{"formula": "amorphous HfO2 with 6.7×10¹⁴ OH/cm²", "case": "reaction HfCl4 → HfCl4* (between the inhibitors) at a full inhibitor layer of pinacolborane (bound by HBpin + H* → BC6H12O2* + H2; 3.3 per nm²), less one molecule per cell,, 1.19 nm² of surface per supercell", "xc": "rev-vdW-DF2//r2SCAN+rVV10", "remark": "not checked against measurements; one patch of a glass that a learned potential made; the top may be a constrained point on the way into the layer", "transition-state energy relative to the separated reactants [eV]": -0.25, "activation energy from the adsorbed state [eV]": 0.27}